Computed values

With r²SCAN+rVV10, we obtain for an inhibitor layer of CF3C2H4SH (bound by CF3C2H4SH + OH* → C3H4SF3* + H2O) on amorphous HfO₂ with 6.7×10¹⁴ OH/cm² (surface cell area 1.19 nm²) (remark: this method missed its lab check on layers' densities and losses; one patch of a glass that a learned potential made) a differential reaction energy per molecule between coverages of 0 and 0.8 nm⁻² of -0.22 eV.